First-principles data

## RbKBa2P2 (space group P-4m2)
RPA@r²SCAN results
heat of formation: -0.80 eV atom⁻¹

## MgZn5Se2Te4 (space group P3m1)
AM05 results
heat of formation: -0.52 eV atom⁻¹

## Sr2BiTaO6 (space group Amm2)
rSCAN results
remark: doubtful: it includes the strain energy of another functional's geometry
heat of formation: -2.65 eV atom⁻¹

## Co7LiCu4 (space group Pmm2)
r²SCAN results
remark: doubtful: it includes the strain energy of another functional's geometry
heat of formation: 0.11 eV atom⁻¹

## AgNi2AlTe4 (space group I-42m)
vdW-DF-cx results
remark: doubtful: it includes the strain energy of another functional's geometry
heat of formation: -0.08 eV atom⁻¹

## Fe3GaGe2 (space group P6/mmm)
PET-OMat-S (machine-learned potential) results
heat of formation: -0.18 eV atom⁻¹

## Ag5F4I (space group I4/m)
PET-MAD-S 1.6 (machine-learned potential) results
heat of formation: -1.01 eV atom⁻¹

## K2NaUBr6 (space group Fm-3m)
GGA-PBEsol results
heat of formation: -1.54 eV atom⁻¹

## Cu2FeGaSe4 (space group I-42m)
r²SCAN results
remark: doubtful: it includes the strain energy of another functional's geometry
heat of formation: -0.44 eV atom⁻¹

## Y2CI2 (space group P-3m1)
HSE06+D3(BJ) results
heat of formation: -1.43 eV atom⁻¹

## TiTa2CrN4 (space group R3m)
r²SCAN results
remark: doubtful: it includes the strain energy of another functional's geometry
heat of formation: -1.16 eV atom⁻¹

## K2MnBr4 (space group I4/mmm)
MACE-MPA-0 (machine-learned potential) results
remark: not the ground state
heat of formation: -1.48 eV atom⁻¹